Computed values

1. SbAs2P [P4mm]: r2SCAN density of electronic states at εF 0.097 per eV per atom
2. V6IrAl [Pm-3]: r2SCAN density of electronic states at εF 0.86 per eV per atom
3. VSiTe3 [P-1]: r²SCAN+rVV10 density of electronic states at εF 0.31 per eV per atom
4. IrPt [R-3m]: r2SCAN density of electronic states at εF 1.24 per eV per atom
5. Ce3AmV4O16 [P-4m2]: r²SCAN+U density of electronic states at εF 0.47 per eV per atom
6. SrTaRh2 [P4/mmm]: r2SCAN density of electronic states at εF 0.82 per eV per atom
7. KTlTe5 [Cm]: r²SCAN+rVV10 density of electronic states at εF 0.016 per eV per atom
8. Mg4InGa15 [P4/mmm]: r2SCAN density of electronic states at εF 0.32 per eV per atom